{"formula": "ferroelectric Pca2_1 Hf0.5Zr0.5O2(001) film sandwiched between Au(111) electrodes under short-circuit conditions", "case": "d = 8 cation planes, ordered cation sublattice, fcc Au strained to be commensurate with the film, one domain, abrupt junctions, P referred to cubic fluorite and pointing toward higher plane numbers", "xc": "r2SCAN+rVV10", "remark": "not checked against measurements; an electrode reconstructed", "layer-projected DOS at the Fermi energy, cation layer 7 [per eV per cation]": 0.0026, "layer-projected DOS at the Fermi energy, cation layer 8 [per eV per cation]": 0.042}
{"formula": "short-circuited IrO2(100)/Pca2_1-Hf0.5Zr0.5O2(001)/IrO2(100) heterostructure with each electrode terminated by its O plane", "case": "8 cation planes thick, ordered alloy, rutile IrO2 strained to fit the film, abrupt single-domain model, polarization counted from cubic fluorite, polarized from bottom to top, with one O moved from the film's outermost layer into the electrode at the bottom interface, one per 79 Å², neutral cell, planes counted from the interface that the polarization points away from", "xc": "r2SCAN+rVV10", "remark": "not checked against measurements; the defect is spread over several sites; the film became distorted at an interface", "layer-projected DOS at the Fermi energy, cation layer 7 [per eV per cation]": 0.0028, "layer-projected DOS at the Fermi energy, cation layer 8 [per eV per cation]": 0.047}
{"formula": "shorted BaTiO3 FeCAP (P4mm phase, (001) orientation) with SrO-terminated SrRuO3(001) on both sides", "case": "17 cation planes thick, ending in TiO2, cubic perovskite SrRuO3 strained to fit the film, abrupt single-domain model, with Hf in place of all the outermost cations at its top interface, polarized toward the top interface, planes counted from the interface that the polarization points away from", "xc": "r2SCAN+rVV10", "remark": "not checked against measurements", "layer-projected DOS at the Fermi energy, cation layer 7 [per eV per cation]": 4.2e-06, "layer-projected DOS at the Fermi energy, cation layer 8 [per eV per cation]": 7.1e-08, "layer-projected DOS at the Fermi energy, cation layer 9 [per eV per cation]": 8.3e-07, "layer-projected DOS at the Fermi energy, cation layer 10 [per eV per cation]": 2.8e-08, "layer-projected DOS at the Fermi energy, cation layer 11 [per eV per cation]": 4.6e-06, "layer-projected DOS at the Fermi energy, cation layer 12 [per eV per cation]": 3.9e-07}
{"formula": "a shorted capacitor of wurtzite Al0.75Sc0.25N (0001) between N-ended ZrN(111) electrodes", "case": "8 cation planes thick, ordered alloy with zigzag chains of the rarer cation, rock-salt ZrN strained to fit the film, single domain, planes counted from the interface that the polarization points away from", "xc": "r2SCAN+rVV10", "remark": "not checked against measurements; an electrode reconstructed; an interface reacted", "layer-projected DOS at the Fermi energy, cation layer 7 [per eV per cation]": 0.00048, "layer-projected DOS at the Fermi energy, cation layer 8 [per eV per cation]": 0.0034}
{"formula": "a shorted capacitor of tetragonal (P4mm) BaTiO3 (001) between SrO-ended SrIrO3(001) electrodes", "case": "17 cation planes thick, ending in TiO2, cubic perovskite SrIrO3 strained to fit the film, abrupt single-domain model, planes counted from the interface that the polarization points away from", "xc": "r2SCAN+rVV10", "remark": "not checked against measurements", "layer-projected DOS at the Fermi energy, cation layer 7 [per eV per cation]": 9.8e-08, "layer-projected DOS at the Fermi energy, cation layer 8 [per eV per cation]": 5.8e-09, "layer-projected DOS at the Fermi energy, cation layer 9 [per eV per cation]": 1e-07, "layer-projected DOS at the Fermi energy, cation layer 10 [per eV per cation]": 3.8e-09, "layer-projected DOS at the Fermi energy, cation layer 11 [per eV per cation]": 1.3e-06, "layer-projected DOS at the Fermi energy, cation layer 12 [per eV per cation]": 1.4e-07}
{"formula": "ferroelectric Pca2_1 Hf0.5Zr0.5O2(001) film sandwiched between W(110) electrodes under short-circuit conditions", "case": "8 cation planes thick, ordered alloy, bcc W strained to fit the film, abrupt single-domain model, polarization counted from cubic fluorite, with 1/2 O removed and 1/2 F added for each outermost cation at its top interface, polarized away from the top interface, planes counted from the interface that the polarization points away from", "xc": "r2SCAN+rVV10", "remark": "not checked against measurements", "layer-projected DOS at the Fermi energy, cation layer 7 [per eV per cation]": 0.0083, "layer-projected DOS at the Fermi energy, cation layer 8 [per eV per cation]": 0.21}
{"formula": "a shorted capacitor of wurtzite AlN (0001) between W(110) electrodes", "case": "10 cation planes thick, bcc W strained to fit the film, abrupt single-domain model, planes counted from the interface that the polarization points away from", "xc": "r2SCAN+rVV10", "remark": "not checked against measurements", "layer-projected DOS at the Fermi energy, cation layer 7 [per eV per cation]": 4.1e-05, "layer-projected DOS at the Fermi energy, cation layer 8 [per eV per cation]": 0.00053, "layer-projected DOS at the Fermi energy, cation layer 9 [per eV per cation]": 0.0038, "layer-projected DOS at the Fermi energy, cation layer 10 [per eV per cation]": 0.020}
{"formula": "capacitor at V = 0 (film: wurtzite GaN (0001), both electrodes: ZrN (111) with Zr termination)", "case": "8 cation monolayers, rocksalt ZrN epitaxially strained to the film, atomically sharp interfaces, monodomain, layers counted along P", "xc": "r2SCAN+rVV10", "remark": "not checked against measurements", "layer-projected DOS at the Fermi energy, cation layer 7 [per eV per cation]": 0.0091, "layer-projected DOS at the Fermi energy, cation layer 8 [per eV per cation]": 0.024}
{"formula": "shorted PbTiO3 FeCAP (P4mm phase, (001) orientation) with RuO2-terminated SrRuO3(001) on both sides", "case": "25 cation planes thick, ending in PbO, cubic perovskite SrRuO3 strained to fit the film, abrupt single-domain model, planes counted from the interface that the polarization points away from", "xc": "r2SCAN+rVV10", "remark": "not checked against measurements", "layer-projected DOS at the Fermi energy, cation layer 7 [per eV per cation]": 9.8e-07, "layer-projected DOS at the Fermi energy, cation layer 8 [per eV per cation]": 7e-07, "layer-projected DOS at the Fermi energy, cation layer 9 [per eV per cation]": 5.6e-08, "layer-projected DOS at the Fermi energy, cation layer 10 [per eV per cation]": 4.7e-08, "layer-projected DOS at the Fermi energy, cation layer 11 [per eV per cation]": 4.4e-09, "layer-projected DOS at the Fermi energy, cation layer 12 [per eV per cation]": 1.4e-08}
{"formula": "MFM capacitor of tetragonal (P4mm) KNbO3 (001) with its TiC(001) top and bottom electrodes shorted", "case": "17 cation planes thick, ending in NbO2, rock-salt TiC strained to fit the film, abrupt single-domain model, planes counted from the interface that the polarization points away from", "xc": "r2SCAN+rVV10", "remark": "not checked against measurements; the electrode is strained by up to 8.1%", "layer-projected DOS at the Fermi energy, cation layer 7 [per eV per cation]": 0.053, "layer-projected DOS at the Fermi energy, cation layer 8 [per eV per cation]": 0.0012, "layer-projected DOS at the Fermi energy, cation layer 9 [per eV per cation]": 0.11, "layer-projected DOS at the Fermi energy, cation layer 10 [per eV per cation]": 0.0024, "layer-projected DOS at the Fermi energy, cation layer 11 [per eV per cation]": 0.22, "layer-projected DOS at the Fermi energy, cation layer 12 [per eV per cation]": 0.0044}
{"formula": "MFM capacitor of tetragonal (P4mm) KNbO3 (001) with its TiN(001) top and bottom electrodes shorted", "case": "17 cation planes thick, ending in NbO2, rock-salt TiN strained to fit the film, abrupt single-domain model, planes counted from the interface that the polarization points away from", "xc": "r2SCAN+rVV10", "remark": "not checked against measurements; the electrode is strained by up to 6.0%", "layer-projected DOS at the Fermi energy, cation layer 7 [per eV per cation]": 0.20, "layer-projected DOS at the Fermi energy, cation layer 8 [per eV per cation]": 0.0031, "layer-projected DOS at the Fermi energy, cation layer 9 [per eV per cation]": 0.23, "layer-projected DOS at the Fermi energy, cation layer 10 [per eV per cation]": 0.0040, "layer-projected DOS at the Fermi energy, cation layer 11 [per eV per cation]": 0.33, "layer-projected DOS at the Fermi energy, cation layer 12 [per eV per cation]": 0.0059}
{"formula": "a shorted capacitor of polar (Pca21) Hf0.5Zr0.5O2 (001) between Pd(111) electrodes", "case": "8 cation planes thick, ordered alloy, fcc Pd strained to fit the film, abrupt single-domain model, polarization counted from cubic fluorite, planes counted from the interface that the polarization points away from", "xc": "r2SCAN+rVV10", "remark": "not checked against measurements; the electrode is strained by up to 5.4%", "layer-projected DOS at the Fermi energy, cation layer 7 [per eV per cation]": 0.0078, "layer-projected DOS at the Fermi energy, cation layer 8 [per eV per cation]": 0.039}
{"formula": "short-circuited metal-ferroelectric-metal capacitor with (001)-oriented Pca21 Hf0.5Zr0.5O2 and RhAl(110) electrodes", "case": "8 cation planes thick, ordered alloy, CsCl-type RhAl strained to fit the film, abrupt single-domain model, polarization counted from cubic fluorite, polarized from bottom to top, with one O vacancy in the outermost layer at the bottom interface, one per 79 Å², neutral cell, planes counted from the interface that the polarization points away from", "xc": "r2SCAN+rVV10", "remark": "not checked against measurements", "layer-projected DOS at the Fermi energy, cation layer 7 [per eV per cation]": 0.0037, "layer-projected DOS at the Fermi energy, cation layer 8 [per eV per cation]": 0.081}
{"formula": "(001)-oriented ferroelectric BaTiO3 film (P4mm) sandwiched between short-circuited iridium-terminated IrAl(001) electrodes", "case": "16 cation planes thick, ending in TiO2 below and BaO above, CsCl-type IrAl strained to fit the film, abrupt single-domain model, polarized toward the top interface, planes counted from the interface that the polarization points away from", "xc": "r2SCAN+rVV10", "remark": "not checked against measurements; the electrode is strained by up to 6.2%", "layer-projected DOS at the Fermi energy, cation layer 7 [per eV per cation]": 9.8e-06, "layer-projected DOS at the Fermi energy, cation layer 8 [per eV per cation]": 1e-07, "layer-projected DOS at the Fermi energy, cation layer 9 [per eV per cation]": 4e-06, "layer-projected DOS at the Fermi energy, cation layer 10 [per eV per cation]": 1.4e-07, "layer-projected DOS at the Fermi energy, cation layer 11 [per eV per cation]": 5e-05, "layer-projected DOS at the Fermi energy, cation layer 12 [per eV per cation]": 4.1e-06}
{"formula": "a shorted capacitor of wurtzite Al0.67Sc0.33N (0001) between Co-ended CoAl(001) electrodes", "case": "8 cation planes thick, ordered alloy with zigzag chains of the rarer cation, CsCl-type CoAl strained to fit the film, abrupt single-domain model, planes counted from the interface that the polarization points away from", "xc": "r2SCAN+rVV10", "remark": "not checked against measurements", "layer-projected DOS at the Fermi energy, cation layer 7 [per eV per cation]": 0.0046, "layer-projected DOS at the Fermi energy, cation layer 8 [per eV per cation]": 0.020}
{"formula": "shorted BaTiO3-based FeCAP (P4mm phase, (001) orientation) with Ag(001) electrodes", "case": "17 cation planes thick, ending in TiO2, fcc Ag strained to fit the film, abrupt single-domain model, planes counted from the interface that the polarization points away from", "xc": "r2SCAN+rVV10", "remark": "not checked against measurements", "layer-projected DOS at the Fermi energy, cation layer 7 [per eV per cation]": 0.22, "layer-projected DOS at the Fermi energy, cation layer 8 [per eV per cation]": 0.0039, "layer-projected DOS at the Fermi energy, cation layer 9 [per eV per cation]": 0.43, "layer-projected DOS at the Fermi energy, cation layer 10 [per eV per cation]": 0.0077, "layer-projected DOS at the Fermi energy, cation layer 11 [per eV per cation]": 0.83, "layer-projected DOS at the Fermi energy, cation layer 12 [per eV per cation]": 0.012}
{"formula": "short-circuited Zr/wz-AlN/Zr heterostructure with all layers (0001)-oriented", "case": "8 cation planes thick, hcp Zr strained to fit the film, single domain, planes counted from the interface that the polarization points away from", "xc": "r2SCAN+rVV10", "remark": "not checked against measurements; an electrode reconstructed; an interface reacted", "layer-projected DOS at the Fermi energy, cation layer 7 [per eV per cation]": 0.0037, "layer-projected DOS at the Fermi energy, cation layer 8 [per eV per cation]": 0.024}
{"formula": "short-circuited metal-insulator-metal stack (metal: Al(111), insulator: wurtzite Al0.67Sc0.33N(0001))", "case": "8 cation planes thick, ordered alloy with zigzag chains of the rarer cation, fcc Al strained to fit the film, abrupt single-domain model, with 1/3 O added for each outermost cation at its top interface, polarized toward the top interface, planes counted from the interface that the polarization points away from", "xc": "r2SCAN+rVV10", "remark": "not checked against measurements; an electrode reconstructed", "layer-projected DOS at the Fermi energy, cation layer 7 [per eV per cation]": 0.0059, "layer-projected DOS at the Fermi energy, cation layer 8 [per eV per cation]": 0.050}
{"formula": "short-circuited metal-insulator-metal stack (metal: Mo(110), insulator: wurtzite Al0.67Sc0.33N(0001))", "case": "8 cation planes thick, ordered alloy with zigzag chains of the rarer cation, bcc Mo strained to fit the film, abrupt single-domain model, with 1 N added for each outermost cation at its top interface, polarized away from the top interface, planes counted from the interface that the polarization points away from", "xc": "r2SCAN+rVV10", "remark": "not checked against measurements; an electrode reconstructed", "layer-projected DOS at the Fermi energy, cation layer 7 [per eV per cation]": 0.010, "layer-projected DOS at the Fermi energy, cation layer 8 [per eV per cation]": 0.049}
{"formula": "(001)-oriented ferroelectric BaTiO3 film (P4mm) sandwiched between short-circuited rhodium-terminated RhAl(001) electrodes", "case": "17 cation planes with BaO outermost, RhAl (structure type CsCl) strained to the film's in-plane cell, sharp-interface monodomain model, planes indexed across the film from the tail to the head of P", "xc": "r2SCAN+rVV10", "remark": "not checked against measurements; the electrode is strained by up to 5.7%", "layer-projected DOS at the Fermi energy, cation layer 7 [per eV per cation]": 5.3e-07, "layer-projected DOS at the Fermi energy, cation layer 8 [per eV per cation]": 4.5e-06, "layer-projected DOS at the Fermi energy, cation layer 9 [per eV per cation]": 4.2e-08, "layer-projected DOS at the Fermi energy, cation layer 10 [per eV per cation]": 4.8e-06, "layer-projected DOS at the Fermi energy, cation layer 11 [per eV per cation]": 1.4e-07, "layer-projected DOS at the Fermi energy, cation layer 12 [per eV per cation]": 8.8e-05}
{"formula": "capacitor at V = 0 (film: wurtzite AlN (0001), both electrodes: CoAl (001) with Co termination)", "case": "film thickness 8 cation planes, CsCl-type CoAl electrodes strained to the film, sharp interfaces, single domain, plane index increasing in the direction of P", "xc": "r2SCAN+rVV10", "remark": "not checked against measurements", "layer-projected DOS at the Fermi energy, cation layer 7 [per eV per cation]": 0.014, "layer-projected DOS at the Fermi energy, cation layer 8 [per eV per cation]": 0.026}
{"formula": "ferroelectric Pca2_1 Hf0.5Zr0.5O2(001) film sandwiched between Mo(110) electrodes under short-circuit conditions", "case": "8 cation planes thick, ordered alloy, bcc Mo strained to fit the film, abrupt single-domain model, polarization counted from cubic fluorite, with 1/2 O added for each outermost cation at its top interface, polarized away from the top interface, planes counted from the interface that the polarization points away from", "xc": "r2SCAN+rVV10", "remark": "not checked against measurements", "layer-projected DOS at the Fermi energy, cation layer 7 [per eV per cation]": 0.0088, "layer-projected DOS at the Fermi energy, cation layer 8 [per eV per cation]": 0.17}
{"formula": "(001)-oriented ferroelectric HfO2 film (Pca2_1) sandwiched between short-circuited TaN(001) electrodes", "case": "8-cation-layer single-domain film, rock-salt TaN electrodes strained to match it, atomically abrupt interfaces, polarization relative to the cubic fluorite phase, layers counted from the interface at the tail of the polarization vector", "xc": "r2SCAN+rVV10", "remark": "not checked against measurements; the electrode is strained by up to 6.4%; an electrode reconstructed", "layer-projected DOS at the Fermi energy, cation layer 7 [per eV per cation]": 0.0068, "layer-projected DOS at the Fermi energy, cation layer 8 [per eV per cation]": 0.084}
{"formula": "short-circuited metal-insulator-metal stack (metal: Ta(111), insulator: wurtzite AlN(0001))", "case": "8 cation planes thick, bcc Ta strained to fit the film, abrupt single-domain model, planes counted from the interface that the polarization points away from", "xc": "r2SCAN+rVV10", "remark": "not checked against measurements; an electrode reconstructed", "layer-projected DOS at the Fermi energy, cation layer 7 [per eV per cation]": 0.0036, "layer-projected DOS at the Fermi energy, cation layer 8 [per eV per cation]": 0.021}